First-principles data

At the DFT (r2SCAN) level, U₂PtS₄ (Fdd2, #43) shows a volume of 21.4 A^3/atom. According to DFT (r2SCAN), RbBiS₂O₈ (R3̄, #148) has a ⟨q_Bader⟩(Rb) of 0.92 e, a ⟨q_Bader⟩(Bi) of 2.20 e, a ⟨q_Bader⟩(S) of 4.06 e and a ⟨q_Bader⟩(O) of -1.40 e. According to r²SCAN+rVV10, FrCaP (P4/nmm) has a me* of 0.50 m0. At the DFT (r2SCAN) level, Ta₂Ba₄O₉ (C2/c, #15) shows a NN Ta–O separation of 1.88 Å and a NN Ba–O separation of 2.57 Å. According to r²SCAN+rVV10, La₄CaTe₅ (I4/m, #87) has a wavelength of the reflectance dip of 510 nm and a dip reflectance of 11 %. According to r²SCAN+U, CoZnMgF₆ (P3̄1c, #163) has a NN Mg–F separation of 2.02 Å, a NN Zn–F separation of 2.03 Å and a NN Co–F separation of 2.04 Å. At the DFT (r2SCAN) level, GaInNi₂ (P6₃/mmc, #194) shows a NN Ni–Ga separation of 2.42 Å and a NN Ni–In separation of 2.67 Å. At the r²SCAN+U level, VTiO₄ (Cmmm, #65) shows a B0 of 250 GPa.